First-principles data

Na6ZnBr8 (space group Fm-3m) by r2SCAN+rVV10 → energy of formation -1.62 eV per atom